Simulation summary

With r2SCAN+rVV10 shifted to the HSE06 gap, we obtain for Fr2MgSe2 in Ibam an onset of direct absorption at 1 per μm of 3.27 eV, a calculated onset above band gap of 0.47 eV, an onset of direct absorption at 10 per μm of 4.15 eV, a direct absorption at 589 nm of 0.00 per μm and an efficiency of an ideal solar cell 0.5 μm thick by direct absorption of 2.1 %.